{"compound": "Ru3Co2Si5", "space_group": "R-3m", "method": "MACE-MPA-0 (machine-learned potential)", "ΔE_f [eV/atom]": -0.49}
{"compound": "Zr2WSi2", "space_group": "P4/mbm", "method": "LDA+SOC", "ΔE_f [eV/atom]": -0.81}